DFT results

With r2SCAN molecular dynamics, we obtain for the recoil ejection of W from the surface of initially clean W(110) with 7.1 H atoms added per nm² (kick along the outward normal to W, 10 W-W and 3 W-H bonds to the surface, 1.07 Å below the highest atom, 0.85 nm² cell at 0 K, one trajectory at 11.34 eV recoil) an atomic-sphere magnetic moment of the W at t = 16.19 fs of 0.00 μB, an atomic-sphere magnetic moment of the W at t = 31.59 fs of 1.46 μB, an atomic-sphere magnetic moment of the W at t = 49.19 fs of 2.12 μB, an atomic-sphere magnetic moment of the W at t = 71.19 fs of 2.74 μB, an atomic-sphere magnetic moment of the W at t = 95.39 fs of 3.79 μB and an atomic-sphere magnetic moment of the W at t = 127.33 fs of 4.15 μB.